According to r2SCAN meta-GGA, Ni5Pt2Fe2 (space group C2/m, #12) has a magnetic moment of 1.17 μB/atom.
At the HSE06 hybrid DFT level, Cu3Ag4 (space group C2/m, #12) (remark: doubtful: it includes the strain energy of another functional's geometry) shows a formation energy of 0.06 eV/atom.